Calculated properties

* Br5CsMgRb2 [Immm, orthorhombic]: DFT-r2SCAN (remark: without LO-TO splitting) top zone-centre optical mode 227 1/cm
* O5PbZnZr [P-1, triclinic]: SevenNet-0 (machine-learned potential) softest optical mode frequency at q = 0 (negative if unstable) 61.40 1/cm
* Ni6TaZn [P-6m2, hexagonal]: DFT-PBEsol softest optical mode frequency at q = 0 (negative if unstable) 100.9 1/cm, phonon-limited basal-plane resistivity at 300 K 29.12 μΩ cm, phonon-limited electrical resistivity ρc at 300 K 17.44 μΩ cm, electron-phonon coupling strength λ 0.141, average distance an electron travels between collisions at 300 K 12.98 nm
* S2Se2TiW [R3m, rhombohedral]: SCAN+rVV10 volume per atom 19.9 Å³ per atom
* GeO4V [I-4, tetragonal], under uniaxial strain of -3% in the [001] direction, other dimensions fixed: HISS calculated band gap 3.99 eV
* AgSTl [Pnma, orthorhombic]: rVV10 calculated Eg (direct) 0.387 eV
* zirconium monosulfide (ZrS) [P4/nmm, tetragonal], under biaxial strain of +2% in the (001) plane, other dimensions fixed: DFT (LDA) (remark: doubtful) electronic density of states near the Fermi level (within about 0.2 eV) 0.648 states/eV per atom, ⟨vF⟩ 5.482 10⁵ m/s
* HfOTiZr [Immm, orthorhombic]: DFT-PBEsol electronic density of states near the Fermi level (within about 0.4 eV) 0.556 states/eV per atom, Voigt–Reuss–Hill shear modulus 84.74 GPa, Hill Young's modulus EH 213.7 GPa, highest Gamma-point phonon wavenumber of the calculated cell 540.3 1/cm, ΔE_mix vs. Cmmm ZrTi2O and Cmmm ZrHf2O -4.192 meV/atom, νH 0.261
* Br4Cl2HfTl2 [C2/m, monoclinic]: DFT-r2SCAN CBM effective mass 1.42 mₑ
* Sr3Al2As4 [C2/c], at 0.5 GPa: DFT-HSE06 calculated band gap 1.78 eV
* ZrOHI [R-3m]: HSE06+D3(BJ) calculated band gap 2.98 eV
* CsK2Br3 [I4/mmm]: rev-vdW-DF2 softest optical mode frequency at q = 0 (negative if unstable) 23.86 1/cm
* LaAgNiZn [R3m]: DFT-r2SCAN E_f -0.25 eV atom⁻¹
* Pb7S3Se4 [R3m, rhombohedral]: DFT-PBEsol calculated band gap 0.17 eV
* magnesium metasilicate (MgSiO3) [C2/m, monoclinic]: PET-MAD-S 1.6 (machine-learned potential) K0 137 GPa [measured: MgSiO3 (orthorhombic perovskite, Pnma): bulk modulus = 245 GPa (Brillouin spectroscopy)]
* AuHfMgRu [F-43m, cubic]: DFT (LDA) volume per atom 16.2 Å³ per atom